According to EAM (force field), TiNiCuAl (No. 216) (at 4 GPa) has a lowest optical phonon frequency at Γ (imaginary shown as negative) of 175.8 cm^-1. At the PBEsol+U level, SrNiO3 (P63mc) shows a lowest optical phonon frequency at Γ (imaginary shown as negative) of 68.06 cm^-1. At the PET-OMAD-S+D3(BJ) (machine-learned potential) level, HgSe (Pnma) (-2.25% biaxial strain in the (100) plane, other dimensions held) (remark: doubtful: it relaxed to a cell whose proportions differ from the given one's by over 8%) shows a lowest optical phonon frequency at Γ (imaginary shown as negative) of 19.77 cm^-1. According to r2SCAN+rVV10, PbZnS₂ (No. 31) (at 1 GPa) has a lowest optical phonon frequency at Γ (imaginary shown as negative) of 17.87 cm^-1. According to r2SCAN, HgSnSe (No. 156) has a lowest optical phonon frequency at Γ (imaginary shown as negative) of 58.16 cm^-1. According to PET-OMat-S+D3(BJ) (machine-learned potential), LiCuHfBr₆ (No. 146) has a lowest optical phonon frequency at Γ (imaginary shown as negative) of 47.30 cm^-1. At the r2SCAN level, YHf₂N₃ (No. 164) (+2% uniaxial strain along [0001], other dimensions held) shows a lowest optical phonon frequency at Γ (imaginary shown as negative) of 94.39 cm^-1. At the r2SCAN+D3(BJ) level, MgCd3S4 (R3m) shows a lowest optical phonon frequency at Γ (imaginary shown as negative) of 33.50 cm^-1, an ε∞ (isotropic average) of 4.982 and a directionally averaged long-wavelength refractive index of 2.232. At the PBEsol level, Mg₃Zn₂Se₂Te₃ (No. 160) shows a lowest optical phonon frequency at Γ (imaginary shown as negative) of 25.79 cm^-1. At the PBEsol level, CdAl₄Sb₄Te (No. 160) shows a lowest optical phonon frequency at Γ (imaginary shown as negative) of 27.98 cm^-1. At the PET-OMat-S (machine-learned potential) level, Li₅NBr₂ (No. 71) (+2.25% shear strain between [010] and [100]) shows a lowest optical phonon frequency at Γ (imaginary shown as negative) of 77.80 cm^-1. At the r2SCAN level, SrYAl₄ (No. 119) shows a lowest optical phonon frequency at Γ (imaginary shown as negative) of 100.3 cm^-1. At the PET-OMat-S (machine-learned potential) level, ordered Mg₀.₇₅Zn₀.₂₅Se (No. 215) shows a lowest optical phonon frequency at Γ (imaginary shown as negative) of 75.40 cm^-1, a directionally averaged lattice thermal conductivity κL at 300 K of 12.65 W/m-K and an average κL at 300 K (isotopically pure) of 13.42 W/m-K. According to r2SCAN+rVV10, germanium monosulfide (No. 156) has a lowest optical phonon frequency at Γ (imaginary shown as negative) of 246.2 cm^-1. At the HSE06 level, InAl₂GaBAs₅ (No. 8) (+2% biaxial strain in the (001) plane) shows a lowest optical phonon frequency at Γ (imaginary shown as negative) of 59.33 cm^-1. According to HSE06, ordered Cs₀.₂₅K₀.₇₅Cl (No. 65) has a lowest optical phonon frequency at Γ (imaginary shown as negative) of 47.48 cm^-1.